DFT results

| formula | space group | functional | CIELAB lightness | CIELAB a* (+ red, − green) | CIE b* | chroma C* |
|---|---|---|---|---|---|---|
| Ge2 La1 Ni3 | P63/mmc | r2SCAN | 75 | 2 | 1 | 3 |
| C1 Co6 N1 Zn2 | P4/mmm | r2SCAN | 76 | -2 | 9 | 9 |
| HfZr3Ni2 | Fmm2 | r2SCAN | 82 | 0.00 | 6 | 6 |
| Ni9GeAs2 | P4/mmm | r2SCAN | 85 | 0.00 | 10 | 10 |
| Nd1 Ru4 Sb12 | Im-3 | r2SCAN | 76 | -1 | -4 | 4 |
| Ba1 Ca2 Rh1 Sr1 | P4/mmm | r2SCAN | 74 | 1 | -5 | 5 |
| Ni3 Rh1 W1 | P21/m | r2SCAN | 83 | 0.00 | -1 | 1 |
| Al2 Ir2 Mn1 Ni1 V2 | P-4m2 | r2SCAN | 76 | 0.00 | 0.00 | 0.00 |
| Ca4 Ni2 Zn3 | C2/m | r2SCAN | 79 | 4 | 0.00 | 4 |
| YCdIn | P63mc | r2SCAN | 76 | 4 | 3 | 5 |
| Cu6Zn2Sn | C2/m | r2SCAN | 87 | 1 | 5 | 5 |
| C1 Ni1 Pd1 Y2 | P4/mmm | r2SCAN | 74 | 4 | 2 | 4 |